crystal  case  functional  mobility of electrons in the photodiode [cm²/(V s)]  mobility of holes in the photodiode [cm²/(V s)]
fluorite hafnium(IV) oxide  wavelength: 213, thickness: 1200, diameter: 40, bias: 3, gap: HSE06, bands: semilocal  AMSET (on r²SCAN's bands)  56.0  66.5